Relaxed structures from a DFT study of N on O's site near the interface of amorphous Al2O3 on amorphous In3GaZn2O8

They can include metastable forms and reference structures, such as a clean host or a free molecule. Learned potentials proposed many of the starting structures, and made any amorphous part.

A periodic cell (Al52Ga10In30NO157Zn20, charge -1), relaxed in r2SCAN:
270
Lattice="11 0 0 0 11 0 0 0 26.1985" pbc="T T T"
O 7.542 9.485 0.232
O 0.334 10.073 0.202
In 8.22 3.534 0.408
In 2.547 3.743 0.649
O 5.528 7.17 0.606
Zn 3.598 0.343 0.779
Zn 6.96 0.255 0.818
O 9.218 5.199 0.995
Ga 5.718 5.279 1.047
O 5.962 3.193 1.145
In 3.456 7.462 1.107
O 1.304 7.734 1.147
In 9.393 9.111 1.086
O 3.842 5.223 1.407
In 0.09 6.022 1.433
Zn 0.032 2.41 1.639
O 9.161 2.252 1.708
O 3.266 9.675 1.736
O 3.276 2.042 1.907
Zn 1.331 9.721 1.97
O 1.024 3.977 2.268
O 5.854 0.133 2.405
O 9.441 7.494 2.405
O 0.857 0.793 2.573
O 8.852 10.534 2.561
O 6.52 5.642 2.74
Zn 8.451 5.734 2.717
In 5.319 2.124 2.804
O 3.925 7.251 3.165
Zn 4.117 5.197 3.422
Ga 10.317 0.08 3.535
Ga 2.333 1.549 3.483
Zn 8.85 2.737 3.541
O 0.567 6.509 3.604
O 0.243 9.439 3.632
In 4.265 9.458 3.584
O 7.146 1.973 3.951
O 9.428 4.515 4.003
Ga 10.182 7.732 4.123
O 6.162 8.921 4.129
O 4.704 3.538 4.199
In 7.254 10.707 4.153
O 3.585 0.409 4.256
In 0.638 4.434 4.324
Zn 2.302 7.135 4.314
O 10.037 1.519 4.595
In 6.41 6.901 4.577
O 2.651 5.297 4.829
O 1.762 2.582 4.899
O 8.522 7.132 5.008
O 2.942 8.751 5.188
Zn 1.164 9.473 5.424
In 6.301 2.875 5.65
O 8.85 10.178 5.557
O 6.83 4.999 5.673
O 10.817 8.089 5.879
O 6.316 0.468 5.979
Zn 4.29 0.472 6.067
In 8.948 5.022 6.062
In 3.14 3.907 6.208
O 0.087 4.864 6.292
O 5.218 7.014 6.312
In 9.187 1.057 6.475
Zn 1.195 1.582 6.561
O 4.49 2.365 6.601
O 8.134 2.964 6.735
In 8.897 8.424 6.877
O 1.107 10.666 6.888
Zn 0.477 6.565 7.075
In 3.817 8.196 7.194
Zn 5.882 5.52 7.325
O 10.617 2.034 7.525
O 4.287 10.271 7.628
O 9.358 6.44 7.656
O 2.129 2.861 7.752
N 1.823 7.71 7.897
In 6.422 10.759 8.009
O 4.196 4.731 8.066
O 7.251 8.797 8.099
Ga 0.988 9.413 8.251
O 8.366 0.571 8.358
In 4.019 2.562 8.705
O 5.973 1.744 8.859
In 7.811 2.781 8.851
O 6.848 4.837 8.913
O 10.186 9.194 8.857
In 0.387 3.068 9.104
Zn 8.643 5.631 9.256
O 4.533 8.042 9.359
O 9.454 3.883 9.722
Zn 2.208 7.245 9.716
O 1.782 9.758 9.893
In 3.905 10.084 9.873
O 3.289 1.115 10.03
In 6.604 8.244 10.048
In 9.329 0.047 10.108
In 4.885 5.212 10.052
O 6.035 10.33 10.234
O 10.825 1.418 10.426
O 1.837 3.742 10.418
Ga 10.177 8.055 10.379
O 8.515 7.204 10.455
Zn 1.484 0.506 10.668
O 4.673 3.258 10.71
O 0.498 6.871 10.737
Zn 5.984 1.519 10.865
O 7.984 1.642 10.852
O 3.2 6.273 11.043
O 6.05 6.441 11.244
Ga 3.05 2.737 11.551
O 9.852 9.52 11.551
In 9.292 2.893 11.835
In 1.433 5.275 11.902
O 3.731 9.551 12.029
Zn 7.901 6.316 12.155
In 4.476 7.494 12.233
O 2.117 1.308 12.338
O 10.852 3.978 12.499
O 6.273 8.616 12.585
O 5.312 1.255 12.673
O 8.039 4.484 12.671
Zn 5.504 10.37 12.749
O 2.919 4.053 12.86
O 10.033 1.383 13.33
Ga 9.917 8.942 13.307
O 8.696 7.534 13.52
Ga 0.856 1.439 13.617
In 2.443 9.444 13.632
O 0.615 8.353 13.758
O 3.428 7.517 13.981
O 0.919 5.626 14.09
Ga 5.892 2.034 14.197
Al 10.96 4.188 14.225
O 5.691 3.883 14.265
Al 7.525 4.17 14.319
Zn 3.867 4.497 14.353
O 7.699 2.379 14.516
In 7.113 8.505 14.532
O 1.311 10.928 14.573
O 6.326 10.437 14.658
O 0.941 2.849 14.787
O 9.396 9.901 14.828
Al 0.747 7.075 14.977
In 9.168 1.055 15.229
O 9.484 4.429 15.207
O 7.293 5.662 15.383
O 3.069 9.373 15.712
Al 3.647 7.63 15.827
O 5.242 1.559 15.928
O 4.047 5.758 15.891
O 10.214 7.238 15.894
O 5.623 7.668 15.913
Al 8.956 5.983 16.013
O 1.936 6.897 16.234
Al 6.143 0.051 16.276
O 3.006 3.518 16.309
Al 9.756 8.946 16.313
Al 1.822 10.509 16.256
Al 5.762 5.84 16.388
Al 1.245 2.629 16.549
O 8.075 8.421 16.613
O 10.401 2.034 16.737
Al 2.378 5.191 16.684
O 7.827 0.369 16.791
O 2.078 1.119 16.878
O 0.281 9.716 16.933
Al 4.534 2.855 16.955
O 0.648 4.329 17.036
O 5.717 4.176 17.235
Al 9.77 3.611 17.313
O 5.492 9.84 17.382
Al 6.526 8.27 17.473
O 8.876 5.195 17.606
O 8.029 2.893 17.787
O 3.865 7.746 17.861
O 6.589 6.414 17.963
Al 7.246 4.451 18.121
O 2.587 10.247 18.228
Al 7.905 1.24 18.325
Al 4.085 9.401 18.337
O 2.54 5.311 18.444
O 4.199 2.026 18.456
Al 2.536 1.127 18.71
Al 0.825 9.631 18.669
O 1.427 2.585 18.767
Al 2.694 6.973 18.934
O 10.191 3.514 19.144
Al 1.08 4.39 19.054
O 6.458 0.628 19.16
O 1.31 8.012 19.157
O 6.805 8.567 19.234
O 10.134 9.116 19.271
O 9.306 0.904 19.36
O 0.026 5.781 19.438
O 0.774 0.229 19.538
Al 10.866 1.873 19.491
Al 7.184 6.835 19.684
O 7.464 4.754 19.873
Al 9.411 5.058 19.906
Al 10.638 7.46 19.902
Al 5.059 1.569 19.97
O 8.896 6.832 20.024
O 4.511 9.387 20.135
Al 6.356 10.022 20.276
Al 9.451 10.378 20.259
O 3.32 0.91 20.41
O 3.4 6.811 20.544
O 1.806 4.332 20.887
O 5.901 6.423 20.863
O 5.886 2.86 20.969
O 7.944 10.236 21.066
O 0.414 1.93 21.243
Al 6.108 4.665 21.311
Al 4.795 7.795 21.295
Al 0.93 0.22 21.445
O 5.541 0.392 21.379
O 2.046 9.845 21.535
Al 3.765 10.507 21.479
O 9.804 4.662 21.604
Al 2.907 5.519 21.628
O 0.113 7.461 21.618
O 10.386 10.435 21.731
O 6.137 8.81 21.967
Al 1.333 3.12 22.076
O 4.328 4.599 22.194
Al 6.48 1.7 22.306
Al 1.665 8.178 22.384
Al 0.068 5.779 22.504
O 3.589 8.295 22.582
O 8.142 2.31 22.684
Al 7.519 9.6 22.655
O 7.148 4.875 22.823
O 1.847 6.321 22.791
O 2.727 2.439 22.998
Al 8.791 4.122 22.96
O 0.592 4.062 23.326
O 3.947 10.933 23.29
O 0.987 0.443 23.423
Al 10.418 10.023 23.427
Al 4.108 3.425 23.507
O 8.943 8.923 23.467
O 6.984 0.102 23.558
O 5.552 2.41 23.681
O 9.768 5.907 23.747
Al 2.619 0.883 23.876
O 0.71 8.827 23.855
O 4.954 6.438 24.068
Al 6.505 5.773 24.231
Al 4.096 7.909 24.212
Al 8.529 1.543 24.264
Al 5.374 10.807 24.349
Al 9.198 7.398 24.413
O 9.804 0.342 24.566
O 9.308 3.374 24.593
O 7.502 7.13 24.834
O 5.338 9.102 24.814
Al 0.039 3.854 24.967
O 3.969 3.398 25.29
O 2.77 8.046 25.343
Al 0.505 0.613 25.367
O 2.324 0.631 25.554
O 7.43 1.797 25.647
Al 5.646 2.588 25.59
O 6.552 4.617 25.571
Al 0.976 8.415 25.622
O 5.152 0.773 25.821
O 10.218 7.784 25.789
Al 6.504 8.226 25.83
O 0.421 2.336 25.864
O 0.99 4.958 25.964

A periodic cell (Al52Ga10In30NO157Zn20, net moment 1 μB), relaxed in r2SCAN:
270
Lattice="11 0 0 0 11 0 0 0 26.1985" pbc="T T T"
O 0.351 10.073 0.228
O 7.562 9.467 0.273
In 8.249 3.492 0.425
In 2.557 3.731 0.637
O 5.558 7.152 0.624
Zn 6.927 0.237 0.781
Zn 3.606 0.325 0.765
O 9.231 5.178 0.982
Ga 5.741 5.261 1.047
In 3.48 7.438 1.101
In 9.417 9.122 1.126
O 5.995 3.175 1.163
O 1.329 7.726 1.166
O 3.866 5.196 1.409
In 0.096 6.022 1.409
Zn 0.06 2.366 1.64
O 9.19 2.218 1.745
O 3.288 9.663 1.737
O 3.313 2.025 1.892
Zn 1.351 9.699 1.994
O 1.037 3.951 2.249
O 5.898 0.102 2.419
O 9.456 7.476 2.427
O 0.875 0.761 2.622
Zn 8.472 5.705 2.699
O 8.924 10.511 2.659
In 5.361 2.094 2.814
O 6.54 5.614 2.757
O 3.99 7.224 3.149
Zn 4.162 5.148 3.409
Ga 2.389 1.519 3.454
Ga 10.384 0.043 3.644
Zn 8.917 2.679 3.583
O 0.595 6.488 3.609
In 4.33 9.445 3.552
O 0.29 9.389 3.684
O 7.203 1.94 3.976
O 9.442 4.487 3.984
Ga 10.213 7.7 4.138
O 3.659 0.403 4.231
O 4.742 3.495 4.222
O 6.204 8.91 4.178
In 7.295 10.688 4.161
In 0.653 4.42 4.285
Zn 2.36 7.099 4.269
In 6.439 6.87 4.565
O 10.138 1.488 4.748
O 1.808 2.588 4.84
O 2.671 5.266 4.796
O 8.55 7.092 5.037
O 3.047 8.686 5.167
Zn 1.243 9.306 5.462
O 8.888 10.141 5.606
In 6.322 2.796 5.685
O 6.85 4.906 5.702
O 10.861 8.014 5.925
O 6.362 0.503 6.009
In 8.948 4.99 6.037
Zn 4.255 0.444 6.069
In 3.152 3.897 6.184
O 0.053 4.697 6.282
O 5.306 6.972 6.322
Zn 1.194 1.566 6.379
In 9.144 0.994 6.557
O 4.445 2.33 6.623
O 1.574 10.659 6.706
O 8.243 2.917 6.792
In 8.917 8.383 6.902
Zn 0.453 6.421 7.059
In 3.894 8.189 7.141
Zn 5.899 5.466 7.332
O 4.334 10.245 7.605
O 1.991 2.864 7.684
O 9.414 6.398 7.657
O 10.861 1.161 7.835
N 2.044 7.229 7.767
In 6.405 10.767 8.03
O 4.189 4.697 8.063
O 7.24 8.797 8.082
Ga 0.626 10.399 8.256
O 8.298 0.63 8.452
In 3.918 2.572 8.707
O 10.141 9.317 8.747
O 5.89 1.756 8.876
In 7.714 2.804 8.89
O 6.861 4.837 8.942
In 0.388 2.917 9.131
Zn 8.689 5.607 9.26
O 4.465 8.075 9.33
O 9.495 3.803 9.617
Zn 2.179 7.354 9.667
O 1.674 9.83 9.68
In 3.86 10.102 9.807
O 3.209 1.101 9.996
In 6.573 8.249 10.011
In 4.844 5.22 10.054
O 6.014 10.329 10.229
In 9.165 0.122 10.26
Ga 10.184 8.15 10.269
O 1.835 3.725 10.389
O 8.541 7.236 10.387
O 10.794 1.37 10.54
O 4.62 3.266 10.712
O 0.509 6.985 10.671
Zn 1.484 0.456 10.801
Zn 5.885 1.565 10.883
O 7.889 1.724 10.917
O 3.172 6.312 11.001
O 6.026 6.488 11.19
O 9.828 9.55 11.516
Ga 3.014 2.791 11.593
In 1.415 5.334 11.838
In 9.255 2.933 11.871
O 3.629 9.567 11.959
Zn 7.895 6.375 12.108
In 4.433 7.523 12.21
O 2.124 1.344 12.381
O 10.848 4.021 12.419
O 7.977 4.528 12.581
O 6.203 8.642 12.589
O 5.233 1.272 12.684
Zn 5.446 10.392 12.746
O 2.894 4.136 12.85
O 10.009 1.42 13.326
Ga 9.892 8.969 13.288
O 8.651 7.589 13.472
Ga 0.828 1.462 13.64
In 2.429 9.472 13.647
O 0.593 8.394 13.73
O 0.889 5.688 14.008
O 3.417 7.553 13.976
Ga 5.861 2.076 14.186
O 5.671 3.923 14.221
Al 10.947 4.243 14.15
Al 7.519 4.224 14.262
Zn 3.853 4.548 14.351
O 7.676 2.419 14.451
In 7.074 8.526 14.53
O 6.298 10.467 14.645
O 1.291 10.958 14.585
O 0.922 2.912 14.755
O 9.384 9.939 14.804
Al 0.722 7.106 14.945
O 9.427 4.506 15.019
In 9.118 1.091 15.22
O 7.261 5.712 15.338
O 3.041 9.395 15.714
O 10.179 7.266 15.848
Al 3.627 7.651 15.833
O 5.221 1.593 15.915
O 4.032 5.785 15.898
Al 8.945 5.979 15.944
O 5.599 7.699 15.92
O 1.906 6.904 16.204
Al 6.112 0.077 16.268
O 2.984 3.544 16.3
Al 9.734 8.975 16.291
Al 1.8 10.534 16.274
Al 5.755 5.868 16.38
Al 1.215 2.664 16.516
O 8.049 8.485 16.597
O 10.372 2.074 16.697
Al 2.356 5.213 16.691
O 7.795 0.408 16.78
O 2.041 1.155 16.881
O 0.256 9.732 16.937
Al 4.518 2.885 16.951
O 0.62 4.338 17.047
O 5.716 4.197 17.213
Al 9.759 3.597 17.395
O 5.469 9.867 17.382
O 8.864 5.177 17.524
Al 6.516 8.299 17.472
O 8.018 2.897 17.823
O 3.837 7.769 17.859
O 6.597 6.433 17.953
Al 7.243 4.47 18.108
O 2.566 10.273 18.217
Al 7.89 1.24 18.337
Al 4.066 9.423 18.342
O 2.524 5.33 18.447
O 4.189 2.05 18.452
Al 2.524 1.154 18.711
Al 0.805 9.639 18.675
O 1.407 2.597 18.804
Al 2.688 6.988 18.948
Al 1.081 4.4 19.08
O 6.446 0.629 19.168
O 10.171 3.517 19.189
O 1.302 8.022 19.165
O 6.797 8.58 19.233
O 10.126 9.118 19.286
O 9.302 0.906 19.363
Al 10.861 1.876 19.538
O 0.01 5.78 19.455
O 0.761 0.229 19.564
Al 7.182 6.848 19.68
O 7.471 4.772 19.864
Al 10.636 7.466 19.919
Al 5.053 1.581 19.967
Al 9.404 5.067 19.962
O 8.891 6.84 20.04
O 4.502 9.396 20.139
Al 6.352 10.03 20.285
Al 9.452 10.382 20.27
O 3.324 0.918 20.402
O 3.399 6.816 20.552
O 1.811 4.339 20.9
O 5.902 6.431 20.863
O 5.891 2.871 20.965
O 7.942 10.239 21.073
O 0.411 1.929 21.278
Al 6.11 4.676 21.314
Al 4.794 7.802 21.297
O 5.54 0.403 21.388
Al 0.924 0.214 21.471
Al 3.766 10.52 21.48
O 9.805 4.665 21.643
Al 2.914 5.525 21.643
O 0.121 7.458 21.634
O 2.052 9.849 21.554
O 10.38 10.43 21.75
O 6.134 8.82 21.971
Al 1.347 3.12 22.089
O 4.336 4.604 22.203
Al 6.481 1.711 22.297
Al 1.674 8.177 22.4
Al 0.082 5.778 22.537
O 3.596 8.286 22.595
O 8.147 2.297 22.685
Al 7.528 9.589 22.659
O 7.155 4.87 22.828
O 1.858 6.323 22.811
O 2.743 2.431 23
Al 8.787 4.093 22.976
O 0.612 4.059 23.339
O 3.955 10.926 23.298
O 0.992 0.44 23.439
Al 10.415 10.003 23.442
Al 4.12 3.422 23.51
O 8.943 8.904 23.483
O 7.007 0.094 23.572
O 5.566 2.407 23.684
O 9.803 5.902 23.794
Al 2.628 0.879 23.882
O 0.716 8.822 23.875
O 4.968 6.431 24.096
Al 6.519 5.759 24.246
Al 4.113 7.905 24.221
Al 8.517 1.5 24.257
Al 5.387 10.798 24.345
Al 9.215 7.388 24.445
O 9.807 0.321 24.58
O 9.312 3.356 24.601
O 5.361 9.096 24.829
O 7.519 7.11 24.858
Al 0.038 3.856 24.972
O 3.985 3.389 25.294
Al 0.511 0.607 25.366
O 2.787 8.047 25.355
O 2.331 0.629 25.56
Al 5.666 2.595 25.592
O 6.562 4.585 25.575
Al 0.992 8.417 25.64
O 7.443 1.779 25.656
O 5.168 0.764 25.823
O 10.233 7.784 25.825
Al 6.527 8.213 25.845
O 0.428 2.33 25.87
O 1.005 4.957 25.963

A periodic cell (Al52Ga10In30NO157Zn20, net moment 1 μB), relaxed in r2SCAN:
270
Lattice="11 0 0 0 11 0 0 0 26.1985" pbc="T T T"
O 0.33 10.076 0.216
O 7.533 9.479 0.251
In 8.233 3.521 0.406
In 2.547 3.754 0.647
O 5.538 7.164 0.625
Zn 6.926 0.241 0.825
Zn 3.588 0.352 0.781
O 9.219 5.19 1.007
Ga 5.722 5.273 1.056
In 3.464 7.462 1.109
In 9.384 9.111 1.098
O 5.964 3.195 1.162
O 1.31 7.736 1.166
O 3.845 5.224 1.42
In 0.084 6.032 1.432
Zn 0.039 2.439 1.635
O 9.172 2.252 1.729
O 3.262 9.683 1.739
O 3.279 2.051 1.915
Zn 1.328 9.717 1.97
O 1.028 3.996 2.281
O 5.839 0.124 2.435
O 9.426 7.497 2.428
O 0.857 0.804 2.57
O 8.839 10.533 2.58
Zn 8.447 5.731 2.715
In 5.316 2.13 2.813
O 6.516 5.637 2.763
O 3.935 7.267 3.17
Zn 4.116 5.204 3.425
Ga 10.319 0.11 3.502
Ga 2.331 1.56 3.48
Zn 8.851 2.743 3.552
O 0.556 6.524 3.624
O 0.221 9.448 3.637
In 4.285 9.482 3.564
O 7.145 1.976 3.958
O 9.425 4.521 4.02
Ga 10.174 7.741 4.142
O 4.696 3.543 4.22
O 6.157 8.929 4.176
In 7.259 10.708 4.167
O 3.569 0.413 4.268
In 0.636 4.455 4.333
Zn 2.299 7.147 4.284
O 10.027 1.506 4.614
In 6.411 6.903 4.578
O 2.649 5.318 4.839
O 1.759 2.599 4.892
O 8.529 7.146 5.045
O 2.932 8.76 5.179
Zn 1.159 9.509 5.386
O 8.823 10.154 5.609
In 6.309 2.882 5.654
O 6.829 5.006 5.694
O 10.841 8.101 5.919
O 6.321 0.478 5.993
Zn 4.293 0.5 6.062
In 8.941 5.019 6.07
In 3.158 3.908 6.186
O 0.076 4.853 6.319
O 5.217 7.019 6.318
In 9.174 1.046 6.487
Zn 1.18 1.613 6.535
O 4.505 2.38 6.622
O 8.144 2.961 6.745
In 8.864 8.422 6.903
O 1.165 10.689 6.856
Zn 0.404 6.561 7.115
In 3.825 8.257 7.119
Zn 5.87 5.524 7.337
O 10.626 1.951 7.574
O 4.281 10.298 7.628
O 2.122 2.885 7.731
O 9.357 6.449 7.673
N 1.779 7.753 7.856
In 6.407 10.755 8.017
O 4.195 4.746 8.096
O 7.196 8.755 8.147
Ga 0.955 9.482 8.223
O 8.343 0.554 8.368
In 4.001 2.586 8.712
O 10.169 9.22 8.823
O 5.953 1.734 8.889
In 7.799 2.772 8.853
O 6.856 4.83 8.922
In 0.397 3.076 9.096
Zn 8.647 5.623 9.27
O 4.235 8.044 9.31
O 9.459 3.875 9.695
Zn 2.386 7.351 9.729
O 1.747 9.774 9.872
In 3.874 10.133 9.877
O 3.252 1.143 10.036
In 9.333 0.067 10.109
In 4.929 5.189 10.073
In 6.689 8.281 10.139
O 5.992 10.28 10.209
Ga 10.255 8.079 10.341
O 10.813 1.446 10.448
O 1.872 3.732 10.401
O 8.611 7.199 10.471
O 0.65 6.92 10.571
Zn 1.454 0.513 10.688
O 4.685 3.252 10.732
Zn 5.985 1.59 10.899
O 7.977 1.639 10.854
O 3.262 6.264 11.087
O 6.078 6.512 11.179
O 9.897 9.527 11.525
Ga 3.055 2.714 11.564
In 9.301 2.897 11.818
In 1.485 5.277 11.868
O 3.732 9.548 12.024
Zn 7.975 6.313 12.157
In 4.513 7.505 12.28
O 2.113 1.288 12.352
O 10.848 4.042 12.422
O 7.984 4.471 12.588
O 6.304 8.647 12.566
O 5.293 1.268 12.68
Zn 5.489 10.386 12.782
O 2.924 4.035 12.864
O 10.029 1.407 13.32
Ga 9.929 8.971 13.298
O 8.705 7.564 13.496
Ga 0.848 1.437 13.63
In 2.451 9.468 13.647
O 0.626 8.364 13.725
O 0.941 5.653 14.035
O 3.439 7.538 13.995
Ga 5.88 2.075 14.196
O 5.693 3.918 14.239
Al 10.962 4.223 14.154
Al 7.549 4.199 14.278
Zn 3.856 4.499 14.37
O 7.691 2.401 14.49
In 7.129 8.512 14.545
O 1.298 10.936 14.592
O 6.31 10.432 14.658
O 0.929 2.884 14.752
O 9.399 9.919 14.816
O 9.446 4.496 15.028
Al 0.75 7.086 14.951
In 9.144 1.077 15.22
O 7.284 5.703 15.338
O 3.061 9.386 15.718
Al 3.645 7.641 15.847
O 5.229 1.574 15.916
O 4.046 5.771 15.901
O 10.208 7.25 15.858
O 5.622 7.685 15.916
Al 8.966 5.972 15.953
O 1.925 6.899 16.22
Al 6.126 0.062 16.273
O 2.998 3.532 16.296
Al 9.758 8.956 16.306
Al 1.817 10.522 16.28
Al 5.771 5.852 16.374
Al 1.224 2.65 16.514
O 8.073 8.46 16.611
O 10.384 2.061 16.704
Al 2.369 5.202 16.693
O 7.809 0.391 16.783
O 2.053 1.145 16.884
O 0.273 9.722 16.943
Al 4.53 2.869 16.954
O 0.633 4.327 17.044
O 5.729 4.181 17.212
Al 9.768 3.585 17.396
O 5.483 9.852 17.386
O 8.874 5.165 17.53
Al 6.528 8.283 17.476
O 8.028 2.886 17.826
O 3.853 7.758 17.863
O 6.604 6.419 17.954
Al 7.251 4.458 18.112
O 2.578 10.262 18.22
Al 7.898 1.228 18.338
Al 4.078 9.413 18.346
O 2.534 5.318 18.449
O 4.196 2.04 18.455
Al 2.53 1.145 18.716
Al 0.817 9.633 18.682
O 1.416 2.59 18.806
Al 2.696 6.978 18.947
Al 1.089 4.391 19.081
O 6.451 0.62 19.17
O 10.179 3.509 19.19
O 1.31 8.013 19.165
O 6.803 8.569 19.238
O 10.133 9.111 19.285
O 9.309 0.896 19.364
Al 10.867 1.867 19.536
O 0.017 5.772 19.452
O 0.772 0.225 19.563
Al 7.186 6.835 19.683
O 7.474 4.763 19.867
Al 10.64 7.457 19.915
Al 5.057 1.572 19.971
Al 9.409 5.059 19.959
O 8.897 6.831 20.035
O 4.507 9.39 20.142
Al 6.354 10.021 20.288
Al 9.452 10.372 20.272
O 3.328 0.911 20.406
O 3.403 6.809 20.553
O 1.81 4.335 20.903
O 5.903 6.424 20.866
O 5.887 2.866 20.969
O 7.942 10.235 21.077
O 0.411 1.925 21.279
Al 6.106 4.67 21.317
Al 4.795 7.797 21.301
O 5.541 0.396 21.392
Al 0.925 0.212 21.471
Al 3.766 10.513 21.487
O 9.803 4.659 21.643
Al 2.912 5.523 21.645
O 0.12 7.453 21.631
O 2.05 9.847 21.554
O 10.382 10.427 21.748
O 6.135 8.814 21.974
Al 1.342 3.119 22.092
O 4.332 4.601 22.207
Al 6.472 1.708 22.305
Al 1.668 8.176 22.398
Al 0.078 5.778 22.537
O 3.592 8.29 22.591
O 8.137 2.297 22.692
Al 7.522 9.594 22.665
O 7.149 4.869 22.83
O 1.857 6.323 22.812
O 2.733 2.43 23.006
Al 8.779 4.09 22.974
O 0.608 4.063 23.341
O 3.949 10.931 23.303
O 0.983 0.435 23.443
Al 10.414 10.013 23.444
Al 4.11 3.422 23.516
O 8.941 8.914 23.484
O 6.998 0.098 23.58
O 5.554 2.406 23.692
O 9.798 5.907 23.791
Al 2.618 0.878 23.888
O 0.707 8.819 23.871
O 4.959 6.436 24.092
Al 6.509 5.765 24.242
Al 4.097 7.907 24.22
Al 8.496 1.498 24.266
Al 9.204 7.393 24.435
Al 5.376 10.805 24.359
O 9.797 0.331 24.581
O 9.302 3.368 24.603
O 5.34 9.1 24.825
O 7.508 7.119 24.851
Al 0.03 3.866 24.972
O 3.973 3.399 25.3
Al 0.498 0.619 25.375
O 2.772 8.048 25.356
O 2.317 0.639 25.566
Al 5.649 2.593 25.601
O 6.554 4.604 25.581
Al 0.977 8.416 25.636
O 7.425 1.788 25.665
O 5.152 0.77 25.835
O 10.219 7.782 25.819
Al 6.505 8.217 25.837
O 0.417 2.345 25.871
O 0.987 4.965 25.975
